Relaxed structures from a DFT study of atomic Cl adsorbed on Al/Rh-terminated RhAl(110) precovered with 4.9 AlCl per nm²

They can include metastable forms and reference structures, such as a clean host or a free molecule. Learned potentials proposed many of the starting structures, and made any amorphous part.

A slab (Al37Cl6Rh32), relaxed in rev-vdW-DF2 with the first 32 atoms held:
75
Lattice="10.3569 0 0 -3.4523 9.7646 0 0 0 22.5" pbc="T T F"
Rh 0.863 1.221 6
Al 3.452 1.221 6
Rh 6.042 1.221 6
Al 8.631 1.221 6
Al 0 3.662 6
Rh 2.589 3.662 6
Al 5.178 3.662 6
Rh 7.768 3.662 6
Rh -0.863 6.103 6
Al 1.726 6.103 6
Rh 4.315 6.103 6
Al 6.905 6.103 6
Al -1.726 8.544 6
Rh 0.863 8.544 6
Al 3.452 8.544 6
Rh 6.042 8.544 6
Al 0 0 8.114
Rh 2.589 0 8.114
Al 5.178 0 8.114
Rh 7.768 0 8.114
Rh -0.863 2.441 8.114
Al 1.726 2.441 8.114
Rh 4.315 2.441 8.114
Al 6.905 2.441 8.114
Al -1.726 4.882 8.114
Rh 0.863 4.882 8.114
Al 3.452 4.882 8.114
Rh 6.042 4.882 8.114
Rh -2.589 7.324 8.114
Al 0 7.324 8.114
Rh 2.589 7.324 8.114
Al 5.179 7.324 8.114
Rh 0.914 1.179 10.233
Al 8.627 1.226 10.232
Al -0.008 3.635 10.22
Rh 2.611 3.621 10.209
Al 5.173 3.662 10.228
Rh 7.721 3.681 10.245
Rh -0.885 6.096 10.185
Al 1.727 6.099 10.202
Rh 4.34 6.107 10.186
Al 6.905 6.099 10.231
Al -1.722 8.541 10.228
Rh 6.071 8.525 10.236
Rh 0.84 8.58 10.204
Al 3.47 8.574 10.243
Al 3.454 1.221 10.27
Rh 6.008 1.26 10.271
Rh -0.83 2.44 12.219
Al 3.423 4.917 12.216
Al 0.031 7.283 12.218
Rh 7.846 0 12.289
Rh 0.891 4.898 12.278
Rh 2.559 7.299 12.272
Al 0.003 0.008 12.369
Al 1.67 2.503 12.42
Al -1.629 4.838 12.394
Rh 6.006 4.918 12.413
Rh -2.549 7.275 12.41
Al 5.09 7.361 12.396
Al 1.785 9.691 12.359
Rh 4.316 2.458 12.506
Al 6.938 2.463 12.482
Rh -0.872 9.738 12.533
Al 1.72 6.104 14.234
Al 3.496 1.211 14.399
Al 4.918 3.936 14.401
Al 6.9 6.103 14.367
Al -1.474 8.261 14.408
Cl 7.564 1.398 14.475
Cl 3.177 5.052 15.739
Cl 0.227 7.144 15.741
Cl 7.293 7.815 16.042
Cl 6.462 4.51 16.074
Cl 3.522 1.21 16.529

A slab (Al37Cl6Rh32), relaxed in rev-vdW-DF2 with the first 32 atoms held:
75
Lattice="10.3569 0 0 -3.4523 9.7646 0 0 0 22.5" pbc="T T F"
Rh 0.863 1.221 6
Al 3.452 1.221 6
Rh 6.042 1.221 6
Al 8.631 1.221 6
Al 0 3.662 6
Rh 2.589 3.662 6
Al 5.178 3.662 6
Rh 7.768 3.662 6
Rh -0.863 6.103 6
Al 1.726 6.103 6
Rh 4.315 6.103 6
Al 6.905 6.103 6
Al -1.726 8.544 6
Rh 0.863 8.544 6
Al 3.452 8.544 6
Rh 6.042 8.544 6
Al 0 0 8.114
Rh 2.589 0 8.114
Al 5.178 0 8.114
Rh 7.768 0 8.114
Rh -0.863 2.441 8.114
Al 1.726 2.441 8.114
Rh 4.315 2.441 8.114
Al 6.905 2.441 8.114
Al -1.726 4.882 8.114
Rh 0.863 4.882 8.114
Al 3.452 4.882 8.114
Rh 6.042 4.882 8.114
Rh -2.589 7.324 8.114
Al 0 7.324 8.114
Rh 2.589 7.324 8.114
Al 5.179 7.324 8.114
Rh 0.891 1.199 10.235
Al 3.456 1.221 10.231
Al 8.624 1.223 10.232
Rh 6.008 1.259 10.245
Al -0.023 3.635 10.243
Rh 2.593 3.637 10.186
Al 5.176 3.667 10.228
Rh -0.905 6.113 10.204
Al 1.73 6.103 10.202
Rh 4.361 6.096 10.21
Al -1.722 8.541 10.228
Rh 6.098 8.51 10.233
Rh 0.862 8.567 10.185
Al 3.474 8.56 10.22
Rh 7.719 3.68 10.271
Al 6.905 6.101 10.27
Al 3.41 4.898 12.216
Al 0.048 7.308 12.218
Rh 4.328 9.734 12.218
Rh -0.837 2.367 12.289
Rh 0.876 4.919 12.273
Rh 2.583 7.292 12.278
Al 1.661 2.512 12.396
Rh 4.27 2.462 12.413
Al -1.637 4.851 12.36
Al 5.102 7.356 12.419
Rh -0.804 9.742 12.41
Al 1.8 9.688 12.393
Al 6.898 9.759 12.369
Al 6.895 2.403 12.482
Rh 6.026 4.876 12.507
Rh -2.567 7.34 12.535
Al 1.723 6.108 14.234
Al 3.451 1.225 14.367
Al 4.833 3.816 14.401
Al 6.928 6.064 14.401
Al -1.375 8.401 14.409
Cl 8.106 2.162 14.474
Cl 3.202 5.085 15.739
Cl 0.247 7.17 15.742
Cl 1.968 0.284 16.042
Cl 4.807 2.17 16.074
Cl 6.937 6.046 16.53

A slab (Al37Cl6Rh32), relaxed in rev-vdW-DF2 with the first 32 atoms held:
75
Lattice="10.3569 0 0 -3.4523 9.7646 0 0 0 22.5" pbc="T T F"
Rh 0.863 1.221 6
Al 3.452 1.221 6
Rh 6.042 1.221 6
Al 8.631 1.221 6
Al 0 3.662 6
Rh 2.589 3.662 6
Al 5.178 3.662 6
Rh 7.768 3.662 6
Rh -0.863 6.103 6
Al 1.726 6.103 6
Rh 4.315 6.103 6
Al 6.905 6.103 6
Al -1.726 8.544 6
Rh 0.863 8.544 6
Al 3.452 8.544 6
Rh 6.042 8.544 6
Al 0 0 8.114
Rh 2.589 0 8.114
Al 5.178 0 8.114
Rh 7.768 0 8.114
Rh -0.863 2.441 8.114
Al 1.726 2.441 8.114
Rh 4.315 2.441 8.114
Al 6.905 2.441 8.114
Al -1.726 4.882 8.114
Rh 0.863 4.882 8.114
Al 3.452 4.882 8.114
Rh 6.042 4.882 8.114
Rh -2.589 7.324 8.114
Al 0 7.324 8.114
Rh 2.589 7.324 8.114
Al 5.179 7.324 8.114
Rh 0.91 1.192 10.226
Al 3.46 1.227 10.244
Rh 6.027 1.255 10.2
Al 8.645 1.252 10.229
Rh 2.636 3.626 10.236
Al 0 3.662 10.243
Rh 7.721 3.697 10.236
Rh -0.91 6.131 10.226
Al 1.712 6.072 10.23
Rh 4.33 6.068 10.2
Al 6.897 6.096 10.244
Al -1.726 8.544 10.232
Rh 0.841 8.539 10.188
Al 3.452 8.544 10.204
Rh 6.064 8.549 10.188
Al 5.178 3.662 10.289
Rh -0.863 2.448 12.244
Rh 0.863 4.875 12.245
Al 5.146 7.35 12.223
Al 1.758 9.738 12.224
Rh 2.615 7.34 12.271
Rh 4.289 9.748 12.271
Al 10.269 0.06 12.409
Al 1.674 2.473 12.44
Al -1.673 4.851 12.44
Al 0.088 7.264 12.41
Rh 7.737 7.364 12.409
Rh -0.834 9.725 12.409
Rh 4.332 2.414 12.515
Al 6.971 2.396 12.465
Al 3.387 4.926 12.462
Rh 6.025 4.909 12.516
Al 3.451 8.544 14.238
Al 3.693 0.974 14.402
Al 6.661 6.354 14.402
Al -1.727 8.545 14.374
Al 5.187 3.655 14.558
Cl 4.977 7.566 15.72
Cl 1.917 9.514 15.718
Cl 6.849 3.097 15.847
Cl 3.548 4.164 15.893
Cl 2.106 0.444 16.032
Cl -2.11 6.885 16.033

A slab (Al37Cl6Rh32), relaxed in rev-vdW-DF2 with the first 32 atoms held:
75
Lattice="10.3569 0 0 -3.4523 9.7646 0 0 0 22.5" pbc="T T F"
Rh 0.863 1.221 6
Al 3.452 1.221 6
Rh 6.042 1.221 6
Al 8.631 1.221 6
Al 0 3.662 6
Rh 2.589 3.662 6
Al 5.178 3.662 6
Rh 7.768 3.662 6
Rh -0.863 6.103 6
Al 1.726 6.103 6
Rh 4.315 6.103 6
Al 6.905 6.103 6
Al -1.726 8.544 6
Rh 0.863 8.544 6
Al 3.452 8.544 6
Rh 6.042 8.544 6
Al 0 0 8.114
Rh 2.589 0 8.114
Al 5.178 0 8.114
Rh 7.768 0 8.114
Rh -0.863 2.441 8.114
Al 1.726 2.441 8.114
Rh 4.315 2.441 8.114
Al 6.905 2.441 8.114
Al -1.726 4.882 8.114
Rh 0.863 4.882 8.114
Al 3.452 4.882 8.114
Rh 6.042 4.882 8.114
Rh -2.589 7.324 8.114
Al 0 7.324 8.114
Rh 2.589 7.324 8.114
Al 5.179 7.324 8.114
Rh 0.826 1.247 10.227
Al 3.435 1.197 10.242
Rh 6.062 1.203 10.226
Rh 7.77 3.65 10.22
Al 0.009 3.662 10.234
Rh 2.587 3.662 10.204
Al 5.169 3.658 10.232
Rh -0.862 6.111 10.176
Al 1.721 6.111 10.239
Rh 4.328 6.083 10.202
Al 6.907 6.106 10.222
Rh 0.886 8.532 10.198
Al 3.447 8.545 10.242
Al -1.702 8.561 10.239
Rh 6.024 8.568 10.209
Al 8.638 1.217 10.268
Al 6.906 2.433 12.324
Rh 4.33 2.475 12.296
Al -1.728 4.901 12.274
Rh 0.823 4.862 12.295
Al 5.188 7.309 12.279
Rh 7.754 7.285 12.285
Rh 2.615 7.375 12.321
Rh -0.854 9.744 12.264
Al 3.366 4.936 12.409
Rh 6.032 4.872 12.425
Al -3.375 9.701 12.418
Al 5.123 0.037 12.455
Al 1.79 2.413 12.452
Rh -0.844 2.453 12.482
Al -0.004 7.311 12.528
Rh 4.33 9.759 12.477
Al 5.074 3.53 14.293
Al 7 6.217 14.335
Al 8.663 1.223 14.374
Al -0.011 4.009 14.41
Al 3.504 8.26 14.412
Cl -1.813 5.231 15.698
Cl 5.485 7.194 15.709
Cl 1.197 3.574 16.097
Cl 2.376 8.667 16.153
Cl 5.224 3.403 16.378
Cl 8.678 1.256 16.467

A slab (Al37Cl5Rh32), relaxed in rev-vdW-DF2 with the first 32 atoms held:
74
Lattice="10.3569 0 0 -3.4523 9.7646 0 0 0 22.5" pbc="T T F"
Rh 0.863 1.221 6
Al 3.452 1.221 6
Rh 6.042 1.221 6
Al 8.631 1.221 6
Al 0 3.662 6
Rh 2.589 3.662 6
Al 5.178 3.662 6
Rh 7.768 3.662 6
Rh -0.863 6.103 6
Al 1.726 6.103 6
Rh 4.315 6.103 6
Al 6.905 6.103 6
Al -1.726 8.544 6
Rh 0.863 8.544 6
Al 3.452 8.544 6
Rh 6.042 8.544 6
Al 0 0 8.114
Rh 2.589 0 8.114
Al 5.178 0 8.114
Rh 7.768 0 8.114
Rh -0.863 2.441 8.114
Al 1.726 2.441 8.114
Rh 4.315 2.441 8.114
Al 6.905 2.441 8.114
Al -1.726 4.882 8.114
Rh 0.863 4.882 8.114
Al 3.452 4.882 8.114
Rh 6.042 4.882 8.114
Rh -2.589 7.324 8.114
Al 0 7.324 8.114
Rh 2.589 7.324 8.114
Al 5.179 7.324 8.114
Rh 0.911 1.182 10.24
Al 8.631 1.22 10.244
Rh 5.993 1.259 10.241
Al -0.016 3.63 10.227
Rh 2.612 3.622 10.212
Al 5.176 3.66 10.236
Rh 7.721 3.69 10.23
Rh -0.884 6.096 10.187
Al 1.726 6.103 10.203
Rh 4.336 6.11 10.187
Al 6.904 6.103 10.23
Al -1.724 8.545 10.236
Rh 6.088 8.515 10.23
Rh 0.84 8.584 10.212
Al 3.468 8.575 10.227
Al 3.452 1.22 10.28
Rh 7.769 0.003 12.25
Rh 9.492 2.437 12.249
Al 3.422 4.915 12.217
Al 0.03 7.29 12.217
Rh 0.889 4.9 12.274
Rh 2.563 7.306 12.275
Al 10.288 0.029 12.444
Al 6.973 2.411 12.443
Al 1.649 2.494 12.415
Al -1.639 4.82 12.409
Rh 6 4.93 12.411
Rh -2.548 7.274 12.412
Al 5.091 7.385 12.409
Al 1.803 9.711 12.416
Rh 4.335 2.457 12.537
Rh -0.884 9.747 12.537
Al 1.726 6.103 14.228
Al 3.449 1.221 14.41
Al 4.932 3.943 14.404
Al 6.904 6.101 14.364
Al -1.48 8.26 14.405
Cl 3.207 5.062 15.735
Cl 0.244 7.144 15.736
Cl 6.5 4.44 16.061
Cl 7.308 7.757 16.062
Cl 3.442 1.218 16.541
